DFT results

Calculations on monoclinic KTiSn₂Cl₈ [P2/m, No. 10] with HSE06 yield a calculated band gap of 2.5 eV.

Calculations on C10H16CdN2O4S4 [P-1] with r²SCAN+rVV10 yield a mean Bader basin volume (N) of 18.8 Å³, a mean Bader basin volume (H) of 6.2 Å³, a mean Bader basin volume (Cd) of 15.3 Å³, a mean Bader basin volume (C) of 9.2 Å³, a mean Bader basin volume (O) of 17.8 Å³ and a mean Bader basin volume (S) of 18.2 Å³.